DFT results

crystal  system  functional  remark  shortest non-bonded adsorbate Cl to surface O distance [angstrom]  largest change in chlorine-chlorine bond length on adsorption [angstrom]
Cl₂ on the α-cristobalite SiO₂(101) facet with 4.9 Si–CH₃ moieties per nm²  coverage 0.61 × 10¹⁴ cm⁻², molecular state  r2SCAN+rVV10  at best metastable, as a reacted form is lower in r2SCAN+rVV10  2.69  0.016